First-principles data

r²SCAN+rVV10 run on La2FeRhTe6 [P2/c] finished: magnetization M = 0.0 μB/atom
r2SCAN meta-GGA run on Sr2O(O3) [Cmcm, orthorhombic], (112) facet (remark: perhaps lowered by a distortion) finished: γ_surf = 0.5 J/m^2